Task: estimate the r2SCAN result for CdZn3B6O13 [R3m].
Answer: theoretical band gap 3.64 eV

Q: What does r²SCAN+D4 give for Pt<sub>6</sub>SbAsTe<sub>2</sub> [No. 187]?
A: The ρ<sub>calc</sub> is 13.89 g cm⁻³, the decomposition energy (negative if stable) is 130 meV atom⁻¹ and the electronic DOS g(E<sub>F</sub>) is 0.46 per eV per atom.

Task: estimate the r²SCAN+rVV10 with the gap of HSE06, with independent particles result for WTeSe [No. 186].
Answer: film k at 365 nm 1.89 and film RI at 365 nm 3.91

Q: What does r2SCAN give for Cs4Sr4(AsO3)3(BO3) [R3]?
A: The ρ<sub>calc</sub> is 4.14 g cm⁻³, the decomposition energy (negative if stable) is 25 meV atom⁻¹ and the E<sub>coh</sub> is 4.76 eV atom⁻¹.

Q: What does AMSET without the carriers' screening of phonons (r²SCAN's bands fitted to HSE06's, with spin-orbit coupling) give for AgBSe2 [Pna21] (temperature: 900, bands: hse06, carriers: electrons, doping: 19)?
A: The polar optical phonon scattering rate of electrons in the pure crystal at 900 K is 129.5 per ps and the AMSET-predicted Seebeck coefficient α at 900 K for 10¹⁹ cm⁻³ electron doping is -394 uV/K.

Q: What does Ziman's formula (on r²SCAN's electron-phonon coupling, with PBEsol's spin-orbit correction) give for Ta<sub>2</sub>WMo<sub>3</sub> [No. 164]?
A: The d ln ρ<sub>e</sub>-ph/dT at T = 300 K (r2SCAN, SOC-corrected where applicable) is 0.377 % per K.

Q: What does r²SCAN+U give for Fe<sub>2</sub>O<sub>3</sub> [No. 12]?
A: The magnetic moment is 0.50 μB/atom.
Experimentally, Fe2O3 (maghemite (γ)) has a saturation moment per atom of 0.486 μB (0 K).

Q: What does r²SCAN, on the structure from HSEsol give for KInSb<sub>4</sub> [No. 62]?
A: The electronic contribution to the dielectric constant (r2SCAN) is 11.19.